gaseous dimethoxydimethylsilane (SiMe2(OMe)2), O atom (bonded to C and Si; one of 2 alike), isolated molecule
functional: RPBE ΔSCF on r2SCAN+rVV10 geometries
core-level O 1s binding energy (from the vacuum level, calibrated to one measured line): 537.60 eV
core-level O 1s binding-energy shift (relative to O bonded to 2 H in gaseous H2O): -2.30 eV

Al2O3 (amorphous, 7.2 surface OH per nm²), surface O atom (bonded to H and Al, and to Ti of the adsorbate; 0.7 Å below the adsorbate-free surface's top heavy atom) beside intact adsorbed TiBr4, coverage 0.90 per nm²
functional: r2SCAN ΔSCF on r2SCAN+rVV10 geometries
remark: its lab check passed, but had no case like this; one small patch, and a learned potential made the glass; the surface is metastable, as it has a lower form; partly dissociated, with a bond stretched by over 18%; a bond of the surface opens
core-level O 1s binding energy (from the vacuum level of the adsorbate-free surface, calibrated to one measured line): 536.83 eV
core-level O 1s binding-energy shift (relative to the substrate's own line): 0.80 eV
initial-state part of the O 1s shift (relative to the substrate's own line): 0.77 eV
final-state (screening) part of the O 1s shift (relative to the substrate's own line): 0.03 eV